Calculated properties

According to r²SCAN+rVV10, Ag₅Ga₅Te₆S₄ in #3 has a net magnetic moment of 0.00 μB/atom. At the HSE level, BaPb₂O₅ in #15 shows a theoretical band gap of 1.82 eV. According to HSE, WOSe₃ in #13 has a theoretical band gap of 0.39 eV. At the PBEsol level, Si: silicon with 1 F, 3 Si and 1 H added, in charge state +2, structure 49d520 shows an energy from the start of -0.34 eV. According to r²SCAN, the (01-12) surface of Lu2CuAgPb2 in P3m1 has an adsorption energy of whole CH4 in r2SCAN of -0.22 eV. At the PBEsol level, HfO2: monoclinic HfO2 with 1 N and 1 Si added, and 1 O removed, in charge state +2, structure a77916 shows an energy from the start of -1.18 eV. At the r²SCAN+rVV10 level, La₂ThBi₃ in #139 shows a net magnetic moment of 0.00 μB/atom. At the r²SCAN+rVV10 level, CaRu₂Si₂ in #139 shows a volume of 16.7 Å³/atom. At the the learned potential PET-MAD (on structures that it relaxed and DFT didn't) level, NaGa₂F₇ in #74 (ion: Na, by: vacancy) shows a migration barrier for Na by vacancies, by a learned potential of 0.19 eV and a migration barrier for Na by vacancies in all three directions, by a learned potential of 0.60 eV. At the PBE0 level, RbOH in Pnma shows a theoretical band gap of 5.73 eV. At the GGA-PBE level, TlSr2TaO6 in R3 shows a density of 7.50 g/cm³, an energy above competing phases of 17 meV/atom and a cohesive energy of 5.61 eV/atom. According to r²SCAN, Y₂NiCu in #221 has a formation energy of -0.26 eV/atom.